First-principles data

An N atom (in C6H19N3OTa; bonded to 2 C and Ta; N-C 1.45 to 1.46 Å, N-Ta 2.00 Å) of the adsorbed product of the step O-Ta(NMe2)4* + H2O → O-Ta(NMe2)3(OH)* + HNMe2 (earlier: Ta(NMe2)5 binds at O-H and loses NMe2 as HNMe2) on (101)-oriented α-cristobalite SiO2 with a single-silanol surface concentration of 4.9 × 10¹⁴ cm⁻² (at a coverage of 0.61/nm²) was studied in HSE06 ΔSCF on r²SCAN+rVV10 geometries (remark: not checked against measurements; the product may have lower forms), where its N 1s binding energy shift with respect to N bonded to 2 C and Ta in gaseous pentakis(dimethylamido)tantalum, average of 5 such atoms equals 0.72 eV.

Within RPBE ΔSCF on r²SCAN+rVV10 geometries, an N atom (in C4H12N2Si; bonded to 2 C and Si, and to Ir of the surface) of reacted SiH2(NMe2)2 (split into C4H12N2Si (on Ir and O), H (on O) and H (on Ir)) on Ir(111) with one fcc-bound O atom per four top-layer Ir atoms (2×2 periodicity) (at a coverage of 0.98/nm²) (remark: not checked against measurements; other products may be lower) is found to have a core-level N 1s binding-energy shift (relative to N bonded to 2 C and Si in gaseous SiH2(NMe2)2, after adding the adsorbate-free surface's work function) of 0.42 eV.

Within HSE06 ΔSCF on r²SCAN geometries, a K_Ga center in GaN (charge -2, atom: N with 3 Ga at 1.85 to 1.86 Å and 1 K at 2.41 Å, 2.4 Å from the defect) (remark: such values missed their lab check) is found to have a ΔBE(N 1s) vs. defect-free bulk of -2.13 eV.

An N atom (in C11H24HfN3, which has no bond to the surface; bonded to H, 2 C and Hf) of reacted HfCp(NMe2)3 (turned into C11H24HfN3 (with H from the slab, with no bond to the surface)) on Ru(0001), with a full layer of H in fcc hollows (coverage 0.99 per nm²) was studied in PBEsol ΔSCF on r²SCAN+rVV10 geometries (remark: not checked against measurements; other products may be lower; the hole is probably overscreened in this small cell; a charge-transfer final state, so the main line may lie higher), where its core-level N 1s binding-energy shift (relative to N bonded to 2 C and Hf in gaseous HfCp(NMe2)3, a mean over 3 such atoms, after adding the adsorbate-free surface's work function) equals 2.79 eV.